First-principles data

We ran GGA-PBEsol on substitutional Ga on the Ge site (next to 6 Ge, 2 Ti and 4 W) in WTiGe2 (Pmm2) (6.25% Ga) and found that its density of states within about 0.4 eV of the Fermi energy is 0.472 states/eV per atom. When a (100) slab of Si2CGe (Pmn2_1) (4.9 Å film) is calculated with GGA-PBEsol, the E_vac − E_F is 5.02 eV. We ran GGA-PBEsol on the (010) surface of HfTiSi4 (Amm2) (7.2 Å film) and found that its E_vac − E_F is 4.54 eV. When Na2LiBi3S6 (C2/m) is calculated with PET-OMat-S (machine-learned potential), the E_f is -0.74 eV atom⁻¹.